DFT results

Within HSE06, a titanium substitutional on zinc in zinc selenide (ZnSe) (lowest-energy structure taken separately for each charge) (remark: not checked against measurements) is found to have a transition level above the valence band top at a hydrostatic volume change of -1.5% (+2/+1) of 0.293 eV, a transition level above the valence band top at a hydrostatic volume change of +1.5% (+2/+1) of 0.355 eV, a transition level above the valence band top at -2% biaxial strain in the (001) plane in the most favourable orientation (+2/+1) of 0.210 eV, a transition level above the valence band top at +2% biaxial strain in the (001) plane in the most favourable orientation (+2/+1) of 0.250 eV, a transition level above the valence band top at -1% strain under uniaxial stress along [110] in the most favourable orientation (+2/+1) of 0.265 eV and a transition level above the valence band top at +1% strain under uniaxial stress along [110] in the most favourable orientation (+2/+1) of 0.304 eV. Within HSE06, the scandium-tantalum pair (Sc_Hf–Ta_Hf) in polar orthorhombic hafnium oxide (#29) (lowest-energy structure taken separately for each charge) (remark: the supercell may bias an open shell's anisotropy; not checked against measurements) is found to have a transition level above the valence band top at a hydrostatic volume change of -1.5% (+1/0) of 0.571 eV, a transition level above the valence band top at a hydrostatic volume change of +1.5% (+1/0) of 0.593 eV, a transition level above the valence band top at -2% biaxial strain in the (001) plane (+1/0) of 0.583 eV, a transition level above the valence band top at +2% biaxial strain in the (001) plane (+1/0) of 0.587 eV, a transition level above the valence band top at -1% strain under uniaxial stress along [100] (+1/0) of 0.577 eV and a transition level above the valence band top at +1% strain under uniaxial stress along [100] (+1/0) of 0.587 eV. C on O's site next to Mo on In's site in bixbyite In2O3 (Ia-3) (in its lowest form at each charge) was studied in HSE06 (remark: its two charges lie on unlike sites or axes; not checked against measurements), where its transition level above the valence band top at a hydrostatic volume change of -1.5% (+3/+1) equals 1.818 eV, its transition level above the valence band top at a hydrostatic volume change of +1.5% (+3/+1) equals 1.933 eV, its transition level above the valence band top at -2% biaxial strain in the (001) plane in the most favourable orientation (+3/+1) equals 1.842 eV, its transition level above the valence band top at +2% biaxial strain in the (001) plane in the most favourable orientation (+3/+1) equals 1.965 eV, its transition level above the valence band top at -1% strain under uniaxial stress along [110] in the most favourable orientation (+3/+1) equals 1.862 eV and its transition level above the valence band top at +1% strain under uniaxial stress along [110] in the most favourable orientation (+3/+1) equals 1.894 eV. A rhenium substitutional on gallium in gallium arsenide (GaAs) (lowest-energy structure taken separately for each charge) was studied in HSE06 (remark: a doubtful electronic state), where its transition level above the valence band top at a hydrostatic volume change of -1.5% (+1/0) equals 0.269 eV, its transition level above the valence band top at a hydrostatic volume change of +1.5% (+1/0) equals 0.301 eV, its transition level above the valence band top at -2% biaxial strain in the (001) plane (+1/0) equals 0.197 eV, its transition level above the valence band top at +2% biaxial strain in the (001) plane (+1/0) equals 0.183 eV, its transition level above the valence band top at -1% strain under uniaxial stress along [110] (+1/0) equals 0.224 eV and its transition level above the valence band top at +1% strain under uniaxial stress along [110] (+1/0) equals 0.255 eV. Within HSE06, the zirconium-zirconium pair (Zr_Al–Zr_Al) in aluminum nitride (AlN) (lowest-energy structure taken separately for each charge) (remark: the spin is unsure; not checked against measurements) is found to have a transition level above the valence band top at a hydrostatic volume change of -1.5% (0/-1) of 4.769 eV, a transition level above the valence band top at a hydrostatic volume change of +1.5% (0/-1) of 4.735 eV, a transition level above the valence band top at -2% biaxial strain in the (001) plane (0/-1) of 5.010 eV, a transition level above the valence band top at +2% biaxial strain in the (001) plane (0/-1) of 4.505 eV, a transition level above the valence band top at -1% strain under uniaxial stress along [100] in the most favourable orientation (0/-1) of 4.786 eV and a transition level above the valence band top at +1% strain under uniaxial stress along [100] in the most favourable orientation (0/-1) of 4.678 eV. Within HSE06, the gallium-platinum pair (Ga_Si–Pt_Si) in silicon (Si) (lowest-energy structure taken separately for each charge) (remark: the spin is unsure) is found to have a transition level above the valence band top at a hydrostatic volume change of -1.5% (0/-1) of 0.743 eV, a transition level above the valence band top at a hydrostatic volume change of +1.5% (0/-1) of 0.761 eV, a transition level above the valence band top at -2% biaxial strain in the (001) plane in the most favourable orientation (0/-1) of 0.538 eV, a transition level above the valence band top at +2% biaxial strain in the (001) plane in the most favourable orientation (0/-1) of 0.526 eV, a transition level above the valence band top at -1% strain under uniaxial stress along [110] in the most favourable orientation (0/-1) of 0.648 eV and a transition level above the valence band top at +1% strain under uniaxial stress along [110] in the most favourable orientation (0/-1) of 0.656 eV. An indium substitutional on aluminum in alpha-alumina (lowest-energy structure taken separately for each charge) was studied in HSE06 (remark: the supercell may bias an open shell's anisotropy; not checked against measurements), where its transition level above the valence band top at a hydrostatic volume change of -1.5% (+1/0) equals 0.225 eV, its transition level above the valence band top at a hydrostatic volume change of +1.5% (+1/0) equals 0.275 eV, its transition level above the valence band top at -2% biaxial strain in the (001) plane (+1/0) equals 0.127 eV, its transition level above the valence band top at +2% biaxial strain in the (001) plane (+1/0) equals 0.186 eV, its transition level above the valence band top at -1% strain under uniaxial stress along [100] in the most favourable orientation (+1/0) equals 0.231 eV and its transition level above the valence band top at +1% strain under uniaxial stress along [100] in the most favourable orientation (+1/0) equals 0.253 eV. Within HSE06, the cadmium-vacancy pair (Cd_Ga–V_N) in gallium nitride (GaN) (lowest-energy structure taken separately for each charge) (remark: not checked against measurements) is found to have a transition level above the valence band top at a hydrostatic volume change of -1.5% (+2/0) of 0.523 eV, a transition level above the valence band top at a hydrostatic volume change of +1.5% (+2/0) of 0.746 eV, a transition level above the valence band top at -2% biaxial strain in the (001) plane (+2/0) of 0.341 eV, a transition level above the valence band top at +2% biaxial strain in the (001) plane (+2/0) of 0.802 eV, a transition level above the valence band top at -1% strain under uniaxial stress along [100] in the most favourable orientation (+2/0) of 0.552 eV and a transition level above the valence band top at +1% strain under uniaxial stress along [100] in the most favourable orientation (+2/0) of 0.659 eV. A rhodium substitutional on indium in indium phosphide (InP) (lowest-energy structure taken separately for each charge) was studied in HSE06 (remark: the spin is unsure), where its transition level above the valence band top at a hydrostatic volume change of -1.5% (0/-1) equals 0.802 eV, its transition level above the valence band top at a hydrostatic volume change of +1.5% (0/-1) equals 0.772 eV, its transition level above the valence band top at -2% biaxial strain in the (001) plane in the most favourable orientation (0/-1) equals 0.803 eV, its transition level above the valence band top at +2% biaxial strain in the (001) plane in the most favourable orientation (0/-1) equals 0.769 eV, its transition level above the valence band top at -1% strain under uniaxial stress along [110] in the most favourable orientation (0/-1) equals 0.779 eV and its transition level above the valence band top at +1% strain under uniaxial stress along [110] in the most favourable orientation (0/-1) equals 0.783 eV.